{"compound": "Pd₅Mg", "space_group": "Cmmm", "system": "under an applied pressure of 4.5 GPa", "method": "DFT (LDA)", "electronic density of states near the Fermi level (within about 0.2 eV) [states/eV per atom]": 0.977}